First-principles data

r2SCAN+rVV10 run on hydroxylated m-ZrO2(-111) with 4.5 bridging OH/nm², reaction O-H* + Mo(NMe2)4 → O-Mo(NMe2)3* + HNMe2 (Mo(NMe2)4 = tetrakis(dimethylamido)molybdenum), slab cell with a surface area of 1.33 nm² (remark: this method missed its lab check on barriers; a lower path may exist; its electronic state is in doubt) finished: transition-state energy referenced to the reactants at infinite separation = -1.10 eV